DFT results

When FrCsPdBr4 (francium cesium palladium bromide) (Aea2) is calculated with r²SCAN+rVV10, the net magnetic moment μ is 0.00 Bohr magnetons per atom.